DFT results

Within r2SCAN, monoclinic Be3(PO4)2·2H2O (space group C2/c, monoclinic) is found to have a H 1s electron count per atom (filled states) of 0.4, an occupied H 1s band centre relative to the VBM of -6.87 eV, a P 3p electron count per atom (filled states) of 1.1, an occupied P 3p band centre relative to the VBM of -5.06 eV, an O 2p electron count per atom (filled states) of 5.0 and an occupied O 2p band centre relative to the VBM of -2.97 eV.

La2Ag4Zn3 (space group Fmmm) was studied in r2SCAN, where its reflectivity (450 nm) equals 57 %, its reflectivity (550 nm) equals 62 %, its reflectivity (633 nm) equals 63 % and its reflectivity (650 nm) equals 62 %.